Computed values

With r²SCAN+rVV10, we obtain for ZnIn2Te3S in P1 an average on-site force constant of Zn of 85 N/m, an average on-site force constant of In of 125 N/m, an average on-site force constant of Te of 106 N/m and an average on-site force constant of S of 115 N/m.

With r²SCAN+U, we obtain for Sr2CoO2Cl2 in I4/mmm (at 300 K) a phonon frequency below which 50% of the heat is carried of 76 cm-1 and a phonon frequency below which 90% of the heat is carried of 244 cm-1.

Calculations on HoNiSb in F-43m with DFT (r2SCAN) yield a highest thickness-shear piezoelectric coupling K² of 1.2 %, a maximum effective transverse piezoelectric stress constant of a clamped thin film of 0.41 C/m2 and a maximum energy harvesting figure of merit of 0.95 GPa.

Calculations on germanium triphosphide (GeP3) in R-3m with r²SCAN+rVV10 yield an average on-site force constant of Ge of 112 N/m and an average on-site force constant of P of 168 N/m.

Calculations on TeS2 in C2 with r²SCAN+rVV10 yield a pressure coefficient of the highest-frequency mode of -7.6 cm-1/GPa, a mode gamma of the highest-energy phonon of -0.26, a minimum mode Grüneisen parameter γ_min (ω ≥ 50 cm-1) of -0.3 and a bulk modulus of elasticity of 14 GPa.

With DFT (r2SCAN), we obtain for orthorhombic nickel germanide (T = 300 K) a phonon frequency below which 50% of the heat is carried of 78 cm-1 and a phonon frequency below which 90% of the heat is carried of 175 cm-1.

Calculations on MnTi(SO4)3 in R3c with r²SCAN+U and HSE06 yield a highest polar LO phonon frequency of 1307 cm-1.

Calculations on beta-nickel hydroxide with r²SCAN+U+rVV10 and HSE06 yield a clamped-ion dielectric permittivity ε(∞) of 3.16, an ionic dielectric constant of 2.75, an index of refraction of 1.78, a birefringence of 0.044, an optical reflectivity at photon energies below Eg of 0.079 and an electronic part of the polarisability (αel) of 3.78 Å³ per formula unit. In the lab, it shows a refractive index of 1.759 (at 589 nm, along c).

Calculations on FeAlO3 in R-3 with hybrid DFT (HSE06) yield a clamped-ion dielectric permittivity ε(∞) of 4.33, an index of refraction of 2.08, a birefringence of 0.058, an optical reflectivity at photon energies below Eg of 0.123 and an electronic part of the polarisability (αel) of 5.89 Å³ per formula unit.

Calculations on Sm2ZrS5 in Pnma with DFT (r2SCAN) yield an average on-site force constant of Sm of 123 N/m, an average on-site force constant of Zr of 187 N/m and an average on-site force constant of S of 121 N/m.

Calculations on orpiment (As2S3) in P21/c with r²SCAN+rVV10 and r²SCAN yield a Froehlich coupling parameter of the electron polaron of 0.838, an e⁻ polaron binding energy of 28 meV, a conduction-band polaron mass of 1.3 m0, a Fröhlich coupling constant α for holes of 0.963, a hole-polaron binding energy Eb of 32 meV and a h⁺ polaron eff. mass of 1.5 m0.

With DFT (r2SCAN), we obtain for orthorhombic beryllium silicon nitride in Pna2_1 a phonon free energy Fph(50 K) of 118 meV/atom, a phonon free energy Fph(100 K) of 117 meV/atom, a phonon free energy Fph(200 K) of 116 meV/atom, a phonon free energy Fph(298 K) of 111 meV/atom, a phonon free energy Fph(600 K) of 69 meV/atom and a phonon free energy Fph(1000 K) of -34 meV/atom.